{"formula": "RuHoB2", "sg": "Pnma", "xc": "r2SCAN meta-GGA", "ΔEf [eV atom⁻¹]": -0.69}
{"formula": "Tl27Rb14Cs", "sg": "P-62m", "xc": "r2SCAN meta-GGA", "ΔEf [eV atom⁻¹]": -0.17}
{"formula": "Ga2Pt3Ni3", "sg": "Pmmm", "xc": "r2SCAN meta-GGA", "ΔEf [eV atom⁻¹]": -0.42}
{"formula": "Rh2HoGe2", "sg": "I4/mmm", "xc": "r2SCAN meta-GGA", "ΔEf [eV atom⁻¹]": -0.95}